Computed values

- Cu3Au2 (space group C2/m): SOGGA mean atomic volume 13.6 Å³ per atom
- IrPtCo6Si4 (space group Pm), -0.5% biaxial strain in the (001) plane: PET-OMat-S (machine-learned potential) mean atomic volume 11.7 Å³ per atom
- InLi2BS4 (space group Aem2): DFT (PBEsol) D_calc 2.984 g/cm3, nearest-neighbor distance averaged over all atoms 2.100 angstrom, cell length a 7.844 angstrom, b-axis lattice constant 7.875 angstrom, lattice constant c 9.649 angstrom
- ZnHg3Se4 (space group Amm2): DFT (PBEsol) D_calc 7.484 g/cm3, nearest-neighbor distance averaged over all atoms 2.557 angstrom, cell length a 4.243 angstrom, b-axis lattice constant 8.521 angstrom, lattice constant c 12.07 angstrom, average distance from the Se site to its 4 nearest neighbors 2.610 angstrom
- PdCuIr10 (space group P-6m2): MACE-MPA-0 (machine-learned potential) C44 79.98 GPa, ν_H 0.334, polycrystalline longitudinal sound velocity 4.951 km s⁻¹, transverse sound velocity v_t of the polycrystalline aggregate 2.473 km s⁻¹, Θ_D (elastic) 340.0 K
- CuMn4V5 (space group P4/mmm): r2SCAN meta-GGA mean atomic volume 11.8 Å³ per atom
- Sn2Cd2MgSe5 (space group R-3m), R-3m ordering, 40% unlike pairs: PET-OMAD-S (machine-learned potential) mean atomic volume 23.5 Å³ per atom
- C2H8N4O3 (space group P21/c), under 1 GPa pressure: PET-OMat-S+D3(BJ) (machine-learned potential) (remark: without LO-TO splitting) highest-frequency Γ mode without LO–TO splitting 3442 cm⁻¹
- Ti5Co6Mo (space group Cmmm): r2SCAN meta-GGA ΔH_f -0.35 eV/atom
- PdCuMg4Ge2 (space group P-6m2): BEEF-vdW near-Fermi-level density of states (DOS, window half-width ≈ 0.2 eV) 0.375 states/eV per atom
- α-O (space group C2/m), +1% uniaxial strain along [010]: PBEsol+SOC (remark: doubtful: a reported test of magnetic order or of stability may not show what is said of it) total magnetic moment per atom 1.00 μ_B/atom
- MoSrS4 (space group I41/amd): PET-OMat-S+D3(BJ) (machine-learned potential) mean atomic volume 28.0 Å³ per atom
- anti-La2O3-type Mg3N2, (11-20) plane strained biaxially by -3%: TM mean atomic volume 11.0 Å³ per atom
- Cu2PdSi (space group Amm2): r2SCAN meta-GGA near-Fermi-level density of states (DOS, window half-width ≈ 0.2 eV) 0.299 states/eV per atom, structural energy difference relative to the I4/mmm form 7.01 meV per atom
- Hg3Cd2Te5 (space group R3m): Stillinger-Weber (force field) (remark: without LO-TO splitting) highest-frequency Γ mode without LO–TO splitting 198 cm⁻¹
- Mg4SSe2Te (space group C2): HSE06 hybrid DFT calculated band gap 3.25 eV
- InCu3AuAg (space group P-3m1), P-3m1 ordering, 0% unlike pairs: HSE06 hybrid DFT calculated band gap 0.00 eV
- Bi4CuPd3Sr2 (space group P-4m2), -2.4% uniaxial deformation along [100], cell otherwise fixed: MACE-MPA-0 (machine-learned potential) E(ε) − E(0) 3.562 meV per atom, uniaxial stress (tension positive) -1.872 GPa
- In3GaN4 (space group Imm2): DFT (PBEsol) near-Fermi-level density of states (DOS, window half-width ≈ 0.2 eV) 0.039 states/eV per atom
- ZnCs2S2 (space group Ibam): PET-OMAD-S (machine-learned potential) mean atomic volume 30.9 Å³ per atom
- Au3Na2CsSb2 (space group R-3m): HSE12 calculated minimum vertical band gap 1.144 eV, median optical transition energy 2.939 eV
- Li2MgSiS4 (space group I-42m): DFT-LDA median optical transition energy 6.945 eV
- Al8Y3Ca (space group R3m), (0001) plane strained biaxially by -2%: r2SCAN meta-GGA strain perpendicular to the (0001) plane 1.217 %
- MoKRbCl4Br2 (space group C2), -1.2% [001] uniaxial strain: HSE06 hybrid DFT maximum site-projected spin moment 1.527 μB